Relaxed structures from a DFT study of these cases:
- an O vacancy with added H near the interface of HfO2 on Si(001)
- an O vacancy near the interface of HfO2 on Si(001)

They can include metastable forms and reference structures, such as a clean host or a free molecule. Learned potentials proposed many of the starting structures, and made any amorphous part.

A periodic cell (H5Hf39O89Si104, charge +1), relaxed in r2SCAN:
237
Lattice="10.8885 0 0 0 10.8885 0 -0.3885 -0.5417 31.6355" pbc="T T T"
O 1.301 9.31 0.149
O 1.182 4.112 0.249
Si 7.613 8.349 0.363
Si 0.15 10.459 0.398
Si 5.33 10.676 0.416
Si 2.406 3.049 0.515
Si 10.867 5.159 0.64
Si 7.425 3.146 0.723
Si 5.813 4.945 0.711
Si 2.368 8.186 0.682
Si 1.234 1.287 1.668
Si 9.304 9.446 1.675
Si 6.514 1.3 1.827
Si 9.292 3.993 1.905
Si 3.961 4.075 1.919
Si 6.68 6.762 1.887
Si 3.906 9.465 1.875
Si 1.127 6.709 1.97
Si 10.712 2.568 3.134
Si 7.99 10.828 3.101
Si 2.533 -0.019 3.176
Si 5.263 8.086 3.224
Si 10.604 8.115 3.193
Si 5.196 2.619 3.275
Si 2.57 5.402 3.274
Si 8.035 5.432 3.286
Si 9.337 1.263 4.531
Si 1.172 3.974 4.533
Si 1.135 9.482 4.517
Si 6.647 9.475 4.528
Si 3.858 1.276 4.631
Si 6.61 4.021 4.569
Si 3.895 6.763 4.625
Si 9.364 6.763 4.654
Si 5.272 -0.086 5.925
Si 10.675 -0.08 5.923
Si 7.985 2.642 5.905
Si 10.738 5.355 5.935
Si 2.497 8.125 5.921
Si 7.965 8.123 5.95
Si 2.503 2.65 5.96
Si 5.249 5.369 5.956
Si 1.137 1.283 7.297
Si 6.623 1.284 7.296
Si 3.88 4.008 7.324
Si 9.346 4.001 7.274
Si 1.185 6.729 7.316
Si 6.611 6.747 7.297
Si 3.889 9.453 7.28
Si 9.331 9.46 7.322
Si 2.524 -0.075 8.627
Si 7.988 5.375 8.622
Si 7.968 -0.075 8.69
Si 5.254 2.635 8.67
Si 10.682 2.647 8.664
Si 2.534 5.372 8.704
Si 5.229 8.083 8.656
Si 10.689 8.082 8.673
Si 3.86 1.266 10.017
Si 9.335 1.297 10.045
Si 1.148 3.994 10.049
Si 6.636 4.031 9.994
Si 9.329 6.703 10.03
Si 1.193 9.449 10.007
Si 6.577 9.437 10.033
Si 3.914 6.725 10.065
Si 5.195 -0.097 11.393
Si 10.739 -0.066 11.367
Si 2.517 2.625 11.402
Si 7.981 2.698 11.379
Si 5.287 5.341 11.408
Si 10.683 5.357 11.424
Si 7.921 8.028 11.374
Si 2.534 8.094 11.396
Si 6.529 1.372 12.65
Si 9.334 9.42 12.608
Si 3.908 3.971 12.745
Si 1.177 1.279 12.816
Si 9.328 4.015 12.832
Si 1.21 6.701 12.753
Si 6.614 6.67 12.841
Si 3.863 9.423 12.821
Si 7.957 -0.014 13.797
Si 10.662 8.066 14.003
Si 2.609 5.335 14.126
Si 2.534 -0.07 14.214
Si 5.204 2.623 14.176
Si -0.145 2.688 14.192
Si 5.201 8.009 14.177
Si 7.956 5.305 14.28
Si 6.663 9.543 15.154
Si 9.201 1.279 15.275
Si 1.1 9.385 15.424
Si 9.444 6.696 15.508
Si 1.325 3.99 15.587
Si 3.882 1.278 15.652
Si 6.512 3.946 15.658
Si 3.899 6.622 15.67
Si 8.099 8.321 16.462
Si 10.312 10.587 16.524
Si 5.542 -0.038 16.737
Si 0.423 5.851 16.712
Si 2.008 7.62 16.657
Si 7.668 2.244 16.789
Si 2.711 2.759 17.158
Si 5.034 5.066 17.198
O 9.17 9.48 17.2
O 6.647 1.046 17.355
O 6.96 7.619 17.35
O 3.935 3.871 17.797
O 10.571 0.46 17.97
H 8.391 2.797 17.962
O 5.013 9.857 17.955
H 2.148 8 18.083
O 0.353 5.467 18.423
O 5.673 5.713 18.564
H 1.243 5.224 18.775
Hf 5.968 8.03 19.024
Hf 9.215 10.285 19.263
Hf 0.976 1.491 19.361
O 7.716 9.02 19.38
O 1.705 10.41 19.467
O 3.913 7.951 19.574
O 10.566 2.946 19.692
O 8.576 6.142 19.701
Hf 3.697 10.08 19.657
O 4.349 1.151 19.839
O 8.093 0.953 19.888
O 6.02 3.068 20.052
Hf 3.988 3.281 20.163
Hf 10.031 4.902 20.161
O 10.13 8.816 20.256
O 2.508 4.693 20.351
Hf 6.83 5.002 20.445
O 5.502 9.804 20.611
O 10.529 0.462 20.702
Hf 6.243 0.965 20.75
O 6.559 7.158 20.731
O 8.501 3.81 20.791
O 2.108 2.114 20.898
O 4.832 5.121 21.065
Hf 3.352 6.701 21.129
Hf 8.402 7.936 21.151
Hf 9.217 2.002 21.409
Hf 0.875 9.654 21.425
O 1.542 7.723 21.545
O 0.445 5.338 21.561
O 2.953 10.142 21.578
O 7.685 9.904 21.846
O 7.322 1.942 22.203
O 4.006 2.963 22.209
Hf 1.733 3.856 22.251
O 9.185 6.353 22.282
O 4.453 7.736 22.323
O -0.176 2.877 22.494
O 6.906 4.979 22.501
O 5.238 0.524 22.619
Hf 3.207 0.887 22.742
Hf 5.74 9.168 22.741
O 10.212 8.782 22.807
O 3.041 5.498 22.908
Hf 0.202 6.833 22.99
O 1.105 -0.168 23.199
Hf 5.016 4.592 23.222
O 7.475 7.994 23.219
O 9.291 0.804 23.336
O 2.057 2.311 23.63
Hf 8.659 9.802 23.708
Hf 7.868 6.049 23.991
Hf 0.236 1.545 24.066
Hf 6.775 1.528 24.116
O 0.886 5.094 24.057
O 1.654 7.786 24.317
O 5.917 3.266 24.401
O 6.723 10.391 24.358
O 3.321 -0.203 24.475
O 5.768 6.036 24.503
O 5.01 8.645 24.743
O 9.935 6.705 24.783
Hf 2.628 6.047 24.956
O 3.671 4.306 25.078
O 8.567 4.457 25.199
Hf 1.666 9.618 25.271
O 0.289 2.916 25.52
O 5.165 1.343 25.625
O 8.02 1.556 25.739
O 8.878 9.661 25.691
O 0.737 0.451 25.755
Hf 10.543 4.854 25.754
O 7.684 7.087 25.815
Hf 4.772 10.295 25.922
Hf 5.712 7.296 26.09
Hf 4.428 3.048 26.377
O 1.433 5.735 26.55
O 3.692 6.892 26.472
Hf 9.432 7.811 26.563
O 0.362 8.76 26.698
O 3.046 9.542 26.78
Hf 7.844 3.32 26.863
O 5.987 4.22 26.884
O 6.244 9.23 27.041
Hf 8.034 -0.113 27.32
Hf 0.515 1.868 27.347
O 2.551 2.726 27.317
O 9.823 3.43 27.343
O 9.914 6.035 27.491
O 9.843 0.542 27.848
O 4.516 0.323 27.961
O 7.122 1.713 28.011
Hf 2.413 6.727 28.139
O 6.156 6.757 28.094
O 8.927 8.939 28.198
O 1.454 0.262 28.532
O 3.732 5.306 28.645
O 4.775 2.965 28.741
O 7.864 4.341 28.737
Hf -0.054 9.764 28.692
Hf 3.129 9.975 28.848
Hf 5.899 4.912 28.883
Hf 10.157 4.671 29.013
O 1.638 8.509 28.994
O 0.58 3.015 29.07
Hf 2.559 3.644 29.14
O 6.946 -0.439 29.192
O 1.259 5.409 29.173
O 4.326 8.39 29.161
Hf 6.327 8.49 29.185
Hf 5.667 1.184 29.285
O 7.455 7.336 30.462
O 10.225 10.259 30.513
O 4.4 -0.081 30.616
O 2.798 2.431 30.718
O 5.359 4.846 30.787
H 7.234 2.265 30.871
O 9.796 5.123 30.901
H 2.635 6.973 31.158
O 6.048 8.98 31.54

A periodic cell (H5Hf39O89Si104, charge +1), relaxed in r2SCAN:
237
Lattice="10.8885 0 0 0 10.8885 0 -0.3885 -0.5417 31.6355" pbc="T T T"
O 1.297 9.311 0.157
O 1.189 4.111 0.257
Si 7.615 8.344 0.375
Si 0.155 10.467 0.416
Si 5.33 10.671 0.43
Si 2.415 3.049 0.527
Si 7.428 3.146 0.733
Si 5.816 4.945 0.726
Si 10.878 5.159 0.656
Si 2.368 8.189 0.691
Si 1.242 1.289 1.683
Si 9.306 9.448 1.681
Si 6.517 1.298 1.833
Si 9.297 3.993 1.913
Si 3.964 4.076 1.932
Si 6.683 6.761 1.9
Si 3.905 9.463 1.887
Si 1.134 6.711 1.983
Si 10.716 2.569 3.144
Si 7.992 10.827 3.108
Si 2.537 -0.019 3.188
Si 5.265 8.085 3.234
Si 10.606 8.116 3.199
Si 5.2 2.618 3.283
Si 2.575 5.403 3.286
Si 8.04 5.43 3.294
Si 9.339 1.263 4.537
Si 1.175 3.975 4.541
Si 1.136 9.482 4.524
Si 6.649 9.475 4.535
Si 3.862 1.276 4.639
Si 6.613 4.02 4.575
Si 3.898 6.763 4.636
Si 9.367 6.764 4.658
Si 5.274 -0.086 5.931
Si 10.676 -0.08 5.929
Si 7.987 2.642 5.91
Si 10.739 5.357 5.938
Si 2.497 8.125 5.928
Si 2.506 2.65 5.966
Si 5.252 5.367 5.963
Si 7.968 8.123 5.954
Si 1.14 1.283 7.301
Si 6.625 1.284 7.301
Si 3.881 4.007 7.33
Si 9.347 4.004 7.275
Si 1.184 6.729 7.32
Si 6.614 6.747 7.301
Si 3.89 9.454 7.284
Si 9.332 9.459 7.327
Si 2.526 -0.075 8.631
Si 7.989 5.374 8.626
Si 7.968 -0.075 8.692
Si 5.255 2.633 8.675
Si 10.685 2.653 8.66
Si 2.532 5.371 8.705
Si 5.23 8.083 8.655
Si 10.689 8.081 8.677
Si 3.861 1.265 10.023
Si 9.338 1.304 10.035
Si 6.635 4.03 9.996
Si 9.329 6.702 10.035
Si 1.195 9.448 10.008
Si 6.575 9.438 10.034
Si 1.149 3.993 10.053
Si 3.912 6.726 10.059
Si 5.193 -0.101 11.4
Si 10.741 -0.055 11.353
Si 2.517 2.622 11.407
Si 7.985 2.695 11.376
Si 5.276 5.34 11.401
Si 10.686 5.356 11.427
Si 7.915 8.029 11.373
Si 2.539 8.093 11.396
Si 6.531 1.372 12.649
Si 9.334 9.437 12.584
Si 3.903 3.974 12.749
Si 1.179 1.272 12.816
Si 9.328 4.01 12.829
Si 1.217 6.703 12.75
Si 6.593 6.671 12.83
Si 3.862 9.419 12.831
Si 7.95 -0.024 13.795
Si 10.667 8.095 13.963
Si 2.602 5.328 14.136
Si 2.531 -0.077 14.227
Si 5.205 2.623 14.174
Si -0.135 2.686 14.189
Si 7.944 5.316 14.248
Si 5.189 7.999 14.192
Si 6.666 9.529 15.162
Si 9.215 1.263 15.261
Si 9.452 6.712 15.416
Si 1.106 9.362 15.436
Si 1.311 3.994 15.596
Si 6.509 3.961 15.648
Si 3.893 1.274 15.653
Si 3.875 6.617 15.696
Si 8.121 8.298 16.445
Si 10.312 10.567 16.522
Si 5.557 -0.045 16.738
Si 7.663 2.238 16.739
Si 0.324 5.818 16.718
Si 1.955 7.567 16.684
Si 2.717 2.757 17.147
Si 5.034 5.063 17.216
O 9.177 9.463 17.212
O 6.662 1.05 17.348
O 7.017 7.581 17.367
O 3.945 3.857 17.824
H 8.366 2.82 17.925
O 10.562 0.458 17.969
O 5.056 9.853 17.976
H 2.117 7.979 18.099
O -0.035 5.459 18.261
O 5.693 5.7 18.586
H 9.828 2.709 18.72
Hf 6.001 7.993 19.021
Hf 1.121 1.369 19.301
Hf 9.221 10.273 19.275
O 10.524 2.872 19.386
O 7.717 9.022 19.407
O 1.752 10.369 19.401
O 3.948 7.949 19.587
Hf 3.755 10.058 19.671
O 8.591 6.208 19.843
O 8.105 0.953 19.906
O 4.339 1.166 19.856
Hf 10.117 4.993 20.014
O 6.042 3.07 20.087
Hf 4.004 3.322 20.173
O 10.13 8.83 20.305
O 2.568 4.741 20.463
Hf 6.883 4.995 20.492
O 10.575 0.484 20.691
O 8.602 3.789 20.658
O 5.515 9.831 20.654
Hf 6.24 0.991 20.772
O 2.052 2.231 20.806
O 6.549 7.169 20.767
O 4.885 5.13 21.108
Hf 3.365 6.708 21.145
Hf 8.392 7.942 21.198
Hf 9.207 1.993 21.434
O 0.421 5.356 21.542
Hf 0.86 9.655 21.477
O 1.557 7.74 21.573
O 2.921 10.204 21.565
O 7.7 9.928 21.884
O 7.336 1.973 22.225
O 4.009 2.957 22.217
Hf 1.748 3.904 22.26
O 4.443 7.783 22.345
O -0.157 2.87 22.435
O 9.19 6.412 22.391
O 6.969 4.942 22.529
O 5.257 0.542 22.646
Hf 3.227 0.885 22.788
Hf 5.751 9.181 22.776
O 3.078 5.527 22.943
O 10.245 8.814 22.86
Hf 0.211 6.835 23.012
O 1.119 -0.158 23.239
Hf 5.038 4.594 23.238
O 7.474 8.017 23.261
O 9.296 0.822 23.362
O 2.058 2.325 23.609
Hf 8.667 9.813 23.743
Hf 7.897 6.053 24.03
Hf 6.793 1.54 24.148
Hf 0.248 1.566 24.071
O 0.904 5.104 24.058
O 1.673 7.799 24.344
O 5.929 3.272 24.43
O 6.73 10.408 24.401
O 3.347 -0.195 24.495
O 5.789 6.046 24.507
O 9.974 6.716 24.836
O 5.024 8.652 24.774
Hf 2.654 6.066 24.978
O 3.688 4.313 25.093
O 8.594 4.466 25.23
Hf 1.672 9.628 25.295
O 0.309 2.934 25.523
O 5.181 1.351 25.651
O 8.883 9.667 25.724
O 0.752 0.475 25.762
O 8.039 1.568 25.766
Hf -0.314 4.872 25.783
O 7.707 7.09 25.847
Hf 4.795 10.301 25.954
Hf 5.734 7.3 26.109
Hf 4.454 3.063 26.396
O 3.72 6.901 26.494
O 1.462 5.747 26.572
Hf 9.454 7.819 26.598
O 0.374 8.787 26.714
O 3.057 9.554 26.797
Hf 7.874 3.327 26.894
O 6.018 4.23 26.904
O 6.256 9.227 27.07
O 2.574 2.734 27.329
Hf 8.055 -0.109 27.355
Hf 0.539 1.881 27.357
O 9.857 3.445 27.361
O 9.942 6.048 27.526
O 9.863 0.559 27.866
O 4.538 0.32 27.985
O 7.144 1.716 28.041
O 6.174 6.76 28.114
Hf 2.457 6.743 28.171
O 8.952 8.955 28.229
O 1.474 0.276 28.545
O 3.764 5.304 28.653
Hf -0.038 9.781 28.72
O 4.798 2.966 28.756
O 7.89 4.342 28.762
Hf 5.927 4.917 28.907
Hf 3.138 9.985 28.867
Hf 10.196 4.681 29.04
O 1.643 8.522 29.012
O 0.609 3.023 29.086
O 6.956 -0.443 29.218
Hf 2.588 3.648 29.156
O 1.295 5.418 29.197
O 4.307 8.364 29.157
Hf 6.315 8.49 29.209
Hf 5.687 1.187 29.311
O 7.452 7.33 30.472
O 10.236 10.287 30.534
O 4.402 -0.096 30.623
O 2.816 2.431 30.733
O 5.363 4.849 30.802
H 7.234 2.27 30.877
O 9.814 5.138 30.919
H 2.636 6.979 31.164
O 6.042 8.97 31.548

A periodic cell (H5Hf39O89Si104, charge +1), relaxed in r2SCAN:
237
Lattice="10.8885 0 0 0 10.8885 0 -0.3885 -0.5417 31.6355" pbc="T T T"
O 1.29 9.318 0.15
O 1.178 4.118 0.265
Si 7.608 8.347 0.386
Si 0.143 10.47 0.411
Si 5.319 10.673 0.425
Si 2.398 3.051 0.542
Si 7.419 3.152 0.734
Si 5.806 4.95 0.733
Si 10.864 5.164 0.662
Si 2.358 8.196 0.689
Si 1.224 1.292 1.687
Si 9.297 9.456 1.685
Si 6.505 1.305 1.831
Si 9.284 3.999 1.92
Si 3.952 4.084 1.938
Si 6.671 6.767 1.907
Si 3.894 9.472 1.887
Si 1.121 6.72 1.983
Si 7.982 -0.049 3.108
Si 10.704 2.577 3.148
Si 2.526 -0.011 3.189
Si 5.255 8.096 3.236
Si 10.597 8.127 3.201
Si 5.192 2.626 3.284
Si 2.564 5.415 3.287
Si 8.03 5.439 3.3
Si 9.327 1.274 4.541
Si 1.165 3.988 4.541
Si 1.127 9.494 4.527
Si 6.639 9.488 4.534
Si 3.851 1.288 4.64
Si 6.603 4.03 4.579
Si 3.887 6.776 4.637
Si 9.358 6.776 4.66
Si 5.266 -0.072 5.931
Si 10.668 -0.067 5.931
Si 7.979 2.656 5.914
Si 10.731 5.371 5.939
Si 2.489 8.14 5.931
Si 2.497 2.666 5.966
Si 5.243 5.382 5.963
Si 7.959 8.137 5.954
Si 1.131 1.3 7.3
Si 6.615 1.299 7.302
Si 3.872 4.024 7.331
Si 9.339 4.02 7.276
Si 1.175 6.744 7.32
Si 6.606 6.763 7.301
Si 3.882 9.47 7.284
Si 9.323 9.474 7.328
Si 2.521 -0.054 8.629
Si 7.983 5.393 8.625
Si 7.961 -0.058 8.692
Si 5.248 2.652 8.675
Si 10.678 2.671 8.662
Si 2.525 5.389 8.705
Si 5.223 8.101 8.655
Si 10.682 8.099 8.677
Si 3.854 1.287 10.024
Si 9.329 1.323 10.036
Si 6.629 4.05 9.994
Si 9.321 6.722 10.035
Si 1.188 9.471 10.001
Si 6.566 9.458 10.035
Si 1.143 4.012 10.053
Si 3.905 6.745 10.058
Si 10.741 -0.032 11.349
Si 5.189 -0.075 11.401
Si 2.513 2.646 11.41
Si 7.976 2.715 11.375
Si 5.27 5.358 11.399
Si 10.679 5.375 11.425
Si 2.535 8.122 11.389
Si 7.908 8.051 11.372
Si 9.329 9.464 12.575
Si 6.523 1.399 12.656
Si 1.217 6.728 12.737
Si 1.173 1.296 12.819
Si 3.903 3.994 12.754
Si 9.323 4.027 12.827
Si 6.586 6.691 12.826
Si 3.853 9.45 12.829
Si 7.96 0.012 13.792
Si 10.652 8.107 13.943
Si 2.603 5.363 14.126
Si 2.531 -0.041 14.235
Si 5.196 2.643 14.192
Si -0.138 2.709 14.193
Si 7.933 5.327 14.24
Si 5.184 8.03 14.18
Si 6.663 9.562 15.138
Si 9.202 1.304 15.277
Si 9.44 6.726 15.395
Si 1.085 9.386 15.408
Si 1.313 4.034 15.581
Si 3.877 1.31 15.691
Si 6.516 3.975 15.659
Si 3.878 6.653 15.688
Si 8.104 8.308 16.411
Si 10.283 10.584 16.517
Si 5.568 -0.026 16.73
Si 0.304 5.837 16.703
Si 1.935 7.582 16.658
Si 7.673 2.269 16.791
Si 2.709 2.844 17.171
Si 5.048 5.103 17.206
O 9.16 9.46 17.197
O 7.008 7.571 17.326
O 6.663 1.062 17.363
H 1.866 10.308 17.726
O 3.956 3.921 17.825
O 5.107 9.822 17.945
O 10.568 0.407 17.989
H 8.392 2.815 17.971
H 2.078 7.995 18.08
O -0.039 5.482 18.247
O 2.138 -0.191 18.568
O 5.701 5.731 18.585
Hf 6.003 7.949 18.993
Hf 1.028 1.541 19.314
Hf 9.226 10.222 19.27
O 7.725 8.963 19.398
O 10.575 2.896 19.638
O 3.932 7.942 19.568
Hf 3.823 10.056 19.623
O 8.156 0.897 19.922
O 4.396 1.156 19.881
O 8.553 6.157 19.865
Hf 10.119 4.904 19.976
O 6.051 3.062 20.098
Hf 4.008 3.293 20.179
O 10.101 8.779 20.356
O 2.54 4.692 20.475
Hf 6.873 4.976 20.508
O -0.181 0.376 20.634
O 5.532 9.816 20.63
O 8.566 3.783 20.735
Hf 6.28 0.975 20.778
O 6.499 7.163 20.788
O 2.131 2.145 20.86
O 4.857 5.13 21.104
Hf 3.34 6.696 21.137
Hf 8.344 7.879 21.209
O 2.62 10.304 21.25
Hf 9.273 2.009 21.376
O 0.377 5.291 21.547
O 1.505 7.687 21.589
Hf 0.702 9.555 21.628
O 7.68 9.88 21.891
O 7.384 1.928 22.234
O 4.026 2.939 22.231
Hf 1.735 3.867 22.259
O 4.334 7.865 22.321
O 9.158 6.382 22.425
O -0.137 2.825 22.495
O 6.931 4.937 22.543
O 5.22 0.513 22.597
Hf 3.177 0.86 22.669
Hf 5.738 9.157 22.781
O 3.063 5.519 22.942
Hf 0.181 6.739 23.035
O 10.212 8.746 22.97
Hf 5.013 4.576 23.244
O 1.124 -0.228 23.303
O 9.369 0.729 23.31
O 7.437 7.982 23.277
O 2.079 2.251 23.607
Hf 8.62 9.8 23.763
Hf 0.253 1.522 24.097
Hf 6.743 1.545 24.132
O 0.9 5.049 24.07
Hf 7.868 6.02 24.051
O 1.652 7.751 24.344
O 3.372 -0.295 24.378
O 5.94 3.285 24.448
O 6.685 10.402 24.394
O 5.752 6.028 24.521
O 5.033 8.605 24.772
O 9.961 6.655 24.859
Hf 2.644 6.042 24.988
O 3.662 4.278 25.092
O 8.578 4.431 25.238
Hf 1.673 9.598 25.27
O 0.307 2.897 25.539
O 5.108 1.344 25.603
O 8.01 1.544 25.724
O 8.846 9.634 25.738
O 0.786 0.448 25.793
Hf 10.558 4.829 25.803
O 7.691 7.057 25.864
Hf 4.784 10.279 25.906
Hf 5.719 7.274 26.128
Hf 4.421 3.039 26.406
O 3.697 6.883 26.506
O 1.446 5.714 26.578
Hf 9.448 7.787 26.602
O 0.358 8.76 26.701
O 3.057 9.553 26.77
Hf 7.847 3.298 26.882
O 5.991 4.205 26.914
O 6.237 9.213 27.067
Hf 8.035 -0.148 27.359
Hf 0.526 1.851 27.375
O 2.556 2.717 27.35
O 9.83 3.407 27.365
O 9.927 6.015 27.538
O 9.849 0.526 27.857
O 4.531 0.314 27.964
O 7.12 1.682 28.01
O 6.16 6.739 28.132
Hf 2.426 6.709 28.176
O 8.942 8.923 28.235
O 1.462 0.254 28.561
O 3.742 5.282 28.664
Hf -0.047 9.756 28.718
O 4.785 2.949 28.779
O 7.871 4.311 28.763
Hf 3.136 9.968 28.841
Hf 5.909 4.893 28.915
Hf 10.16 4.647 29.049
O 1.638 8.501 28.995
O 0.584 2.998 29.1
O 6.951 -0.461 29.222
Hf 2.563 3.631 29.175
O 1.268 5.391 29.207
O 4.304 8.361 29.167
Hf 6.309 8.473 29.218
Hf 5.67 1.167 29.303
O 7.45 7.328 30.486
O 10.219 10.279 30.527
O 4.396 -0.099 30.613
O 2.798 2.42 30.75
O 5.352 4.855 30.81
H 7.226 2.278 30.879
O 9.791 5.129 30.924
H 2.627 6.983 31.165
O 6.032 8.969 31.552

A periodic cell (H5Hf39O89Si104, charge +1), relaxed in HSE06:
237
Lattice="10.8885 0 0 0 10.8885 0 -0.3885 -0.5417 31.6355" pbc="T T T"
O 1.294 9.323 0.17
O 1.176 4.12 0.294
Si 7.624 8.36 0.403
Si 0.147 10.473 0.414
Si 5.342 10.681 0.432
Si 2.392 3.053 0.566
Si 5.807 4.955 0.748
Si 10.863 5.169 0.67
Si 2.36 8.201 0.701
Si 7.414 3.162 0.762
Si 1.218 1.295 1.692
Si 9.305 9.466 1.694
Si 6.508 1.308 1.845
Si 9.284 4.006 1.925
Si 3.952 4.089 1.944
Si 6.673 6.777 1.908
Si 3.901 9.481 1.88
Si 1.12 6.726 1.985
Si 7.986 -0.044 3.108
Si 10.698 2.578 3.143
Si 2.526 -0.007 3.178
Si 5.251 8.101 3.228
Si 10.595 8.13 3.198
Si 5.188 2.628 3.28
Si 2.562 5.421 3.281
Si 8.026 5.445 3.293
Si 9.324 1.279 4.532
Si 1.159 3.991 4.521
Si 1.126 9.497 4.51
Si 6.635 9.491 4.518
Si 3.843 1.291 4.624
Si 6.599 4.034 4.559
Si 3.884 6.783 4.623
Si 9.352 6.781 4.648
Si 5.257 -0.071 5.902
Si 10.664 -0.067 5.907
Si 2.486 2.668 5.937
Si 7.968 2.659 5.889
Si 5.236 5.381 5.936
Si 10.724 5.371 5.911
Si 2.481 8.142 5.906
Si 7.95 8.14 5.931
Si 9.329 4.023 7.24
Si 3.873 9.473 7.248
Si 1.122 1.305 7.265
Si 6.602 1.3 7.265
Si 3.861 4.023 7.292
Si 1.165 6.745 7.285
Si 6.596 6.761 7.266
Si 9.314 9.475 7.295
Si 7.944 -0.06 8.646
Si 2.51 -0.05 8.582
Si 5.231 2.649 8.628
Si 10.661 2.669 8.615
Si 7.975 5.394 8.583
Si 5.208 8.098 8.607
Si 10.669 8.096 8.634
Si 2.512 5.386 8.657
Si 6.61 4.051 9.931
Si 1.17 9.479 9.942
Si 3.844 1.28 9.975
Si 9.307 1.323 9.978
Si 1.124 4.014 9.994
Si 3.884 6.748 10
Si 9.31 6.721 9.99
Si 6.557 9.445 9.977
Si 5.178 -0.1 11.334
Si 10.7 -0.044 11.283
Si 2.485 2.64 11.335
Si 7.95 2.715 11.305
Si 5.261 5.37 11.324
Si 7.895 8.047 11.322
Si 2.511 8.129 11.316
Si 10.67 5.375 11.371
Si 9.306 9.455 12.537
Si 6.527 1.36 12.571
Si 3.876 4.008 12.64
Si 1.131 1.287 12.723
Si 9.288 4.032 12.745
Si 1.183 6.763 12.67
Si 6.572 6.69 12.767
Si 3.846 9.421 12.757
Si 7.947 -0.004 13.766
Si 10.616 8.11 13.926
Si 5.177 2.633 14.022
Si 2.62 5.426 13.997
Si 2.466 -0.091 14.1
Si 10.685 2.686 14.083
Si 5.18 8.017 14.134
Si 7.919 5.332 14.176
Si 6.637 9.56 15.122
Si 9.203 1.272 15.258
Si 1.21 4.142 15.329
Si 9.37 6.755 15.397
Si 1.08 9.37 15.373
Si 3.841 1.271 15.451
Si 6.5 3.906 15.494
Si 3.903 6.617 15.639
Si 8.072 8.362 16.473
Si 10.339 10.598 16.526
Si 5.452 0.007 16.622
Si 0.282 5.863 16.636
Si 1.962 7.568 16.591
Si 7.616 2.236 16.704
Si 2.716 2.951 16.662
Si 5.067 4.938 17.08
O 6.556 1.071 17.25
O 9.203 9.483 17.218
O 3.817 3.859 17.547
O 6.963 7.728 17.459
H 1.699 2.46 17.685
O 4.84 9.907 17.792
H 8.282 2.804 17.901
O -0.216 0.459 17.966
H 2.128 7.984 18.003
O -0.027 5.403 18.159
O 5.861 5.231 18.459
O 3.237 1.219 19.134
Hf 5.961 8.358 19.055
Hf 9.413 10.226 19.309
Hf 1.155 1.325 19.458
O 3.923 7.955 19.536
O 7.775 9.139 19.493
O 1.473 10.074 19.5
Hf 3.492 10.084 19.493
O -0.131 2.865 19.792
O 8.298 0.883 19.927
Hf 10.194 4.862 19.924
O 8.657 6.199 19.925
O 5.751 2.473 20.08
Hf 3.878 3.141 20.276
Hf 6.889 5.063 20.332
O 5.403 10.049 20.289
O 8.518 3.764 20.473
O 2.542 4.66 20.494
O 10.092 8.768 20.47
O 6.503 7.156 20.558
O -0.227 0.448 20.793
Hf 6.497 0.798 20.864
O 4.909 5.01 21.003
O 2.117 2.126 21.119
Hf 3.412 6.664 21.109
Hf 8.337 7.861 21.185
Hf 9.354 2.082 21.346
O 0.363 5.315 21.549
Hf 0.91 9.594 21.542
O 2.957 10.296 21.474
O 1.615 7.682 21.607
O 7.497 9.95 21.975
O 7.495 1.952 22.241
O 4.059 2.927 22.296
Hf 1.703 3.886 22.338
O 4.499 7.798 22.258
O 6.975 5.049 22.426
O 9.196 6.468 22.468
O 5.281 0.502 22.627
O -0.185 2.89 22.612
Hf 3.219 0.905 22.831
O 3.144 5.518 22.933
Hf 0.22 6.811 23.034
O 10.307 8.82 22.997
Hf 5.675 9.183 22.978
Hf 5.11 4.575 23.194
O 7.423 7.997 23.244
O 1.23 -0.173 23.285
O 9.365 0.707 23.394
O 2.076 2.318 23.725
Hf 8.664 9.771 23.757
Hf 7.899 6.028 24.035
Hf 0.264 1.51 24.126
Hf 6.823 1.543 24.124
O 0.949 5.089 24.075
O 6.101 3.312 24.351
O 1.724 7.758 24.365
O 3.444 -0.309 24.471
O 5.805 6.022 24.519
O 6.679 10.413 24.542
O 5.032 8.586 24.84
O 10.013 6.669 24.869
Hf 2.699 6.022 24.977
O 3.745 4.274 25.104
O 8.612 4.459 25.249
Hf 1.726 9.596 25.299
O 5.124 1.412 25.606
O 0.3 2.889 25.573
O 8.895 9.637 25.727
O 0.821 0.441 25.811
O 8.045 1.556 25.76
Hf -0.301 4.835 25.806
O 7.726 7.083 25.841
Hf 4.86 10.324 25.977
Hf 5.759 7.239 26.163
Hf 4.399 3.045 26.47
O 3.732 6.857 26.517
O 1.486 5.702 26.572
Hf 9.489 7.793 26.592
O 0.402 8.756 26.722
O 3.109 9.543 26.804
Hf 7.862 3.308 26.877
O 5.999 4.196 26.926
O 6.273 9.184 27.1
Hf 8.079 -0.139 27.354
Hf 0.537 1.852 27.393
O 2.555 2.723 27.394
O 9.839 3.42 27.382
O 9.959 6.019 27.534
O 9.883 0.52 27.873
O 4.574 0.319 27.973
O 7.161 1.686 28.031
Hf 2.433 6.69 28.162
O 6.186 6.724 28.155
O 8.982 8.929 28.224
O 1.491 0.245 28.577
O 3.747 5.265 28.672
Hf -0.011 9.749 28.727
O 4.805 2.939 28.805
O 7.882 4.317 28.768
Hf 3.169 9.957 28.847
Hf 5.918 4.875 28.93
O 1.68 8.491 29.003
O 0.581 3.003 29.116
Hf 10.158 4.653 29.051
O 6.989 -0.459 29.222
Hf 2.55 3.638 29.214
O 1.277 5.389 29.213
O 4.361 8.387 29.207
Hf 6.352 8.478 29.227
Hf 5.721 1.166 29.317
O 7.483 7.345 30.512
O 10.235 10.272 30.531
O 4.439 -0.076 30.627
O 2.788 2.422 30.779
O 5.363 4.846 30.825
H 7.226 2.289 30.907
O 9.8 5.127 30.931
H 2.625 6.985 31.181
O 6.062 8.985 31.576
